compound & space group & case & theory & remark & result \\
\hline
amorphous oxide of In and Zn in the atomic ratio 5:1 & - & O atom (bonded to 2 In and 1 Zn; to 3 In and 1 Zn without the defect; 3.96 Å from the defect) at an O vacancy (charge +2; the missing O was bonded to 2 In and 1 Zn; nearest metals Zn at 2.3 Å, In at 2.5 Å, In at 2.9 Å, Zn at 3.2 Å and In at 3.2 Å) & DFT-r2SCAN & such values missed their lab check; a learned potential made the glass & C_Q(¹⁷O) -3.83 MHz; quadrupolar asymmetry parameter η$_Q$ 0.66 \\
the product complex of the gas-phase ligand exchange InH2F + AlH3 → InH3 + AlH2F & - & singlet & ωB97X-D3(BJ) & - & Al–F distance (bond formed in the reaction) 1.66 Å; aluminum-fluorine bond order from Mayer analysis for the bond that the reaction forms 1.06 \\
baddeleyite-type (P21/c) ZrO$_2$ with 1.56% of O sites left empty and no charge compensation of the vacancies & - & lattice-matched to the (001) plane of the polar phase at -2% biaxial strain, in its own lowest-energy orientation, Zr$_{32}$O$_{63}$ supercell & HSE06 on r²SCAN+rVV10 geometries & not checked against measurements & highest occupied state relative to that of the polar Pca2_1 film (anion alignment) -0.02 eV; ΔE$_{CBM}$ vs polar Pca21 film (anion alignment) -0.20 eV \\
amorphous oxide of In and Ga in the atomic ratio 1:1 & - & In atom (with a share of the trapped electrons; neighbours O at 2.10, 2.18, 2.29, 2.35 and 2.39 Å; nearest metal In at 2.79 Å; 2.73 Å from the defect) at interstitial H (charge -1; as a hydroxyl; nearest metals Ga at 2.3 Å, Ga at 2.6 Å, In at 2.6 Å, Ga at 2.7 Å and In at 2.7 Å) & DFT-r2SCAN & a learned potential made the glass; metals trap two of the electrons, and in HSE06 such forms are almost never as stable as charge +1; includes a lasting rearrangement of the glass & gain ΔN$_s$ in sphere-integrated s-state occupation, referenced to the same atom in the defect-free system 0.07 \\
HfO$_2$:(La,Nb) in the polar Pca2₁ phase, on 6.25% and 6.25% of cation sites respectively & - & (001) layer under equibiaxial strain of -2%, one Hf$_{28}$La$_2$Nb$_2$O$_{64}$ special quasi-random cell, domain-wall-free polarization reversal through the tetragonal phase & r²SCAN+rVV10 & not checked against measurements & polarization switching barrier 56.5 meV per formula unit; energy difference between the reversed and initial states at fixed dopant positions -6.8 meV per formula unit; P$_{sp}$ (half the switching charge along c) 58.0 μC cm⁻² \\
zinc-blende aluminum arsenide & F$\bar{4}$3m, #216 & defect pair of a H interstitial and a Te-on-As substitution, charge state 0 & DFT-r2SCAN & such values missed their lab check, which had only other elements; one k-point can split like atoms by about 0.3 eV & initial-state chemical shift of the aluminum 2p binding energy for one atom 0.7 Å from the centre of the defect, referenced to the perfect lattice -0.38 eV; Al 2p binding-energy shift from the defect-free crystal in the initial-state approximation (average of 3 atoms 3.9 Å from the defect center) -0.09 eV; Al 2p binding-energy shift from the defect-free crystal in the initial-state approximation (average of 3 atoms 4.2 Å from the defect center) 0.23 eV \\
gaseous Zn4(C5H9O)4(Et)4 (C5H9O has SMILES [O-]CC1CCC1) & - & from the crystal with space group I41/a, 2 formula units per primitive cell & rev-vdW-DF2 & - & dipole moment μ 0.39 D; lowest harmonic wavenumber 22 cm⁻¹; average Zn-C bond distance 1.962 Å; average Zn-O bond distance 2.094 Å \\
TiC & Fm-3m & Os migration by the vacancy mechanism, on Ti's site, paired with a vacancy of Ti & optB86b-vdW on r²SCAN geometries & not checked against measurements & solute–vacancy binding energy (positive = attractive) 0.61 eV \\
a single Na adatom on Cu(111) & - & - & RPBE & the same calculation in r2SCAN+rVV10 missed its lab check on metal adatoms & adatom adsorption energy E$_{ads}$ (gas-phase atom as zero, negative if bound) -1.809 eV \\
amorphous oxide of Ga and Zn in the atomic ratio 1:2 & - & Zn atom (bonded to 4 O; to 3 O without the defect; 3.81 Å from the defect) at an O vacancy holding one H (charge +1; as H on metal; the missing O was bonded to 1 Ga and 3 Zn; nearest metals Ga at 1.9 Å, Zn at 2.0 Å, Zn at 2.5 Å, Zn at 2.6 Å and Zn at 3.5 Å) & DFT-r2SCAN & not checked against measurements; a learned potential made the glass; without the cell's charged background, about 0.2 eV higher per unit of positive charge; with the core hole its sign may differ & initial-state ΔBE(Zn 1s) vs. the Zn mean in the defect-free film 0.31 eV; ΔE$_B$(Zn 1s, initial state) with respect to the same site in the defect-free cell -0.65 eV \\
amorphous Ta$_2$O$_5$ with one added Co atom & - & E$_F$ = E$_{CBM}$ − E$_g$/2 & DD-PBE0 on r²SCAN geometries & not checked against measurements; a learned potential made the glass & equilibrium charge state 2 e \\
hydroxylated α-cristobalite SiO$_2$(101) with 4.9 single silanols per nm² & - & reaction O-WF5* + AlMe3 → O-WMeF4* + AlMe2F (ligand swap with a co-reactant; following O-H* + WF6 → O-WF5* + HF; the grafted W is bonded to one O of the surface), surface supercell of 1.63 nm² & r²SCAN+rVV10 & - & ZPE contribution to the surface reaction barrier E$_a$, referenced to the adsorbed reactant 0.02 eV; zero-point energy correction to the transition-state energy relative to the separated reactants 0.09 eV; ZPE contribution to the adsorption energy of the precursor state before reaction 0.07 eV; ZPE correction to the reaction energy, separated reactants → separated products 0.03 eV \\
interstitial N atom beneath the Ru(10$\bar{1}$0) surface & - & least tightly bound of 3 adsorbed N per cell (4.3 per nm²), incorporated at its most favorable site 2.15 to 4.3 Å into the slab, with the others kept on the surface & rev-vdW-DF2 & - & lowest of three vibrational eigenfrequencies with only the N atom free to move 419 cm⁻¹; frequency ν of the second stiffest of the three localized N modes with the host held fixed 533 cm⁻¹; N local vibrational mode (LVM) frequency, highest of three, host frozen 541 cm⁻¹ \\
IGZO (InGaZnO$_4$) & P2/m, #10 & Tc-on-Ga substitution, Ga and Zn ordered in rows, charge 0, spin 2, about Cs symmetry, nucleus: Zn with 4 O at 1.97 to 2.03 Å, 3.14 Å from the atom with the most spin, mean of 2 alike & r²SCAN on HSE06 geometries & the isotropic part lacks core polarization & isotropic hyperfine coupling constant of ⁶⁷Zn 3.25 MHz; Zn-67 anisotropic HFCC A$_{dip}$ (A∥ = A$_{iso}$ + 2A_dip) 0.15 MHz \\
bare m-ZrO$_2$(001) surface & - & etch step COF2(g) → COF (on 1 O and 1 Zr) + F (on 2 Zr), with the surface's Zr-O and Zr-O formed, and Zr-O parted (COF2 breaking its C-F bond), cell area 1.07 nm² & r²SCAN+rVV10 & not checked against measurements; a higher saddle may lie on the way; no saddle was found; the barrier from the intact adsorbed state is unknown; the saddle covers only a later part of the step; the surface is metastable, as it has a lower form & activation energy referenced to the starting configuration of the path 0.00 eV \\
aqueous Si–N hydrolysis of the SiF$_3$-NHSiH$_3$ cluster model of SiN_x with water as the attacking species & - & associative reaction in pure water with 4 more waters included explicitly & ωB97M-V/SMD//B3LYP-D4 & this method missed its lab check; rough, as its top isn't a saddle; ωB97M-V's Si-N barriers are far below those from measured etch rates & gas-phase electronic component of the free-energy barrier at 25 °C -35.8 kJ mol⁻¹; implicit solvation contribution to the free energy barrier at 25 °C 2.8 kJ mol⁻¹; zero-point energy contribution to the Gibbs free energy of activation at 25 °C 7.3 kJ mol⁻¹; thermal enthalpy contribution to the Gibbs free energy of activation at 25 °C 0.0 kJ mol⁻¹; entropic contribution (−TΔS‡) to the Gibbs free energy of activation at 25 °C 48.9 kJ mol⁻¹ \\
amorphous In-Ga oxide (In:Ga = 1:2) & - & O atom (bonded to 2 In and 2 Ga; 3.08 Å from the defect) at interstitial H (charge +1; as a hydroxyl; nearest metals Ga at 2.4 Å, In at 2.6 Å, In at 2.7 Å, In at 2.9 Å and Ga at 3.1 Å) & DFT-r2SCAN & not checked against measurements; a learned potential made the glass; without the cell's charged background, about 0.2 eV higher per unit of positive charge; with the core hole its sign may differ & initial-state ΔBE(O 1s) vs. the O mean in the defect-free film 0.55 eV; ΔE$_B$(O 1s, initial state) with respect to the same site in the defect-free cell 0.08 eV \\
diamond (carbon) & - & defect pair of a C self-interstitial and As at a substitutional site, ground-state structure at each charge state q & DFT-r2SCAN & the spin is unsure & lowest principal value of the elastic dipole tensor for q = +1, E$_F$ = E$_{VBM}$ (positive = expansive) 42.1 eV; intermediate principal component of the defect elastic dipole in charge state +1, Fermi energy at the valence-band maximum, positive for a defect that expands the host 47.7 eV; highest principal component of the elastic dipole tensor, P$_{max}$ (charge state +1, Fermi level at the valence band maximum, positive for expansion of the host) 92.7 eV \\
bare cubic TaN(100), distorted & - & surface Ta atom (bonded to 5 N, and to I of the adsorbate; 0.6 Å below the adsorbate-free surface's top heavy atom; one of 2 alike) beside intact adsorbed SiH2I2, coverage 0.65 per nm² & r²SCAN+rVV10 & the thin slab distorts; the surface is metastable, as it has a lower form; at best metastable, as a reacted form is lower & d$_{min}$(Ta–N) 2.23 Å; largest bond length d(Ta–N) 2.30 Å; bond length between surface Ta and adsorbate I 2.94 Å \\
amorphous oxide of In and Zn in the atomic ratio 1:3 & - & Zn atom (bonded to 4 O; 2.38 Å from the defect) at interstitial H (charge +1; as a hydroxyl; nearest metals Zn at 2.4 Å, Zn at 2.5 Å, Zn at 2.7 Å, In at 2.8 Å and Zn at 3.0 Å) & DFT-r2SCAN & such values missed their lab check; a learned potential made the glass & ⁶⁷Zn C_Q 11.9 MHz; quadrupolar asymmetry parameter η$_Q$ 0.71 \\
splitting of surface-bound H$_2$O$_2$ into 2 surface-bound OH fragments on molybdenum(110) with a pre-existing chlorine coverage of 8.9 atoms per nm² & - & A = 1.12 nm² & harmonic transition-state theory on r²SCAN+rVV10//rev-vdW-DF2 & the same calculation in rev-vdW-DF2 missed its lab check on clean surfaces' barriers; the barrier may be too high, as the path starts above the reactants' lowest state; the layer rearranges into a higher form than its reference, and a lower one may exist; the saddle is mainly another motion than the bond's breaking & log10 of the reactive sticking coefficient at 300 °C, neglecting site blocking by the layer -8.9 \\
amorphous oxide of In and Zn in the atomic ratio 2:1 & - & hydroxyl's O at interstitial H (charge +1) & DFT-r2SCAN & such values missed their lab check; a learned potential made the glass; some sites aren't minima in HSE06; some sites include a lasting rearrangement of the glass & size of the quadrupole coupling C_Q of ¹⁷O, mean over the 10 sites where it's bonded to 3 In 5.43 MHz; average absolute ¹⁷O quadrupole coupling constant C_Q for the 3 sites where O is bonded to 1 In and 1 Zn 6.07 MHz; average absolute ¹⁷O quadrupole coupling constant C_Q for the 4 sites where O is bonded to 1 In and 2 Zn 4.98 MHz \\
sphalerite-structure AlN:Y (16.7 at.% of cations) & - & relaxed lattice parameters and positions (zero stress), one Al$_{40}$Y$_8$N$_{48}$ SQS, no configurational averaging & DFT-r2SCAN & not checked against measurements & total energy difference with respect to the wurtzite phase 137.5 meV per formula unit \\
HZO (HfZrO$_4$) & Pc, #7 & defect pair of a W-on-Hf substitution and an Al-on-Hf substitution, polar orthorhombic phase, Hf and Zr in alternate (001) planes, charge -2, spin 3/2, about C1 symmetry, nucleus: O with 2 Zr at 2.01 to 2.14 Å and 1 W at 2.07 Å, 2.07 Å from the atom with the most spin & r²SCAN on HSE06 geometries & the sign means little, as η is near 1 & C$_Q$(¹⁷O) -2.07 MHz \\